HSE06 gives Cu3PSe2S2 in #31 an electronic dielectric constant of 7.97, a refractive index n of 2.82, a linear birefringence of 0.134, a normal-incidence reflectivity from ε_∞ of 0.227 and an electronic polarizability volume of 25.0 Å³ per formula unit.
r2SCAN gives CuAuGa2S4 in #82 an electronic dielectric constant of 8.10, an ε_ion of 5.32, a refractive index n of 2.85, a linear birefringence of 0.039, a normal-incidence reflectivity from ε_∞ of 0.230 and an electronic polarizability volume of 26.6 Å³ per formula unit.
r2SCAN gives chalcopyrite ZnSiAs2 in I-42d an electronic dielectric constant of 11.0, an ε_ion of 1.63, a refractive index n of 3.32, a linear birefringence of 0.034, a normal-incidence reflectivity from ε_∞ of 0.288 and an electronic polarizability volume of 15.8 Å³ per formula unit. When ZnSiAs2 (I-42d) is measured, the electronic permittivity is 10.308 (in the basal plane) and the refractive index is 3.19 (chalcopyrite, at 10600 nm).
r2SCAN gives TmCuS2 in Pnma an electronic dielectric constant of 7.08, an ε_ion of 7.17, a refractive index n of 2.66, a linear birefringence of 0.173, a normal-incidence reflectivity from ε_∞ of 0.206 and an electronic polarizability volume of 12.8 Å³ per formula unit.
HSE06 gives Cu2InBSe4 in I-4 an electronic dielectric constant of 7.89, a refractive index n of 2.81, a linear birefringence of 0.019, a normal-incidence reflectivity from ε_∞ of 0.226 and an electronic polarizability volume of 27.4 Å³ per formula unit.
r2SCAN+U and HSE06 gives Dy2VO5 in #14 an electronic dielectric constant of 3.97, an ε_ion of 12.0, a refractive index n of 1.99, a linear birefringence of 0.134, a normal-incidence reflectivity from ε_∞ of 0.110 and an electronic polarizability volume of 12.8 Å³ per formula unit.
HSE06 gives Ca2RuH6 in #225 an electronic dielectric constant of 4.14, a refractive index n of 2.03, a linear birefringence of 0.000, a normal-incidence reflectivity from ε_∞ of 0.116 and an electronic polarizability volume of 11.3 Å³ per formula unit.
r2SCAN gives cubic double perovskite Sr2AlNbO6 an electronic dielectric constant of 4.24, an ε_ion of 21.5, a refractive index n of 2.06, a linear birefringence of 0.000, a normal-incidence reflectivity from ε_∞ of 0.120 and an electronic polarizability volume of 14.6 Å³ per formula unit.
HSE06 predicts that Na2S5 in #62 has an electronic dielectric constant of 3.77, a refractive index n of 1.94, a linear birefringence of 0.198, a normal-incidence reflectivity from ε_∞ of 0.102 and an electronic polarizability volume of 18.6 Å³ per formula unit.
HSE06 predicts that La3MgAlS7 in #173 has an electronic dielectric constant of 5.74, a refractive index n of 2.40, a linear birefringence of 0.027, a normal-incidence reflectivity from ε_∞ of 0.169 and an electronic polarizability volume of 40.7 Å³ per formula unit.
r2SCAN predicts that RbBS3 in #14 has an electronic dielectric constant of 3.72, an ε_ion of 3.33, a refractive index n of 1.93, a linear birefringence of 0.333, a normal-incidence reflectivity from ε_∞ of 0.101 and an electronic polarizability volume of 13.6 Å³ per formula unit.
HSE06 predicts that NaAsS2 in #14 has an electronic dielectric constant of 4.99, a refractive index n of 2.23, a linear birefringence of 0.372, a normal-incidence reflectivity from ε_∞ of 0.146 and an electronic polarizability volume of 12.9 Å³ per formula unit.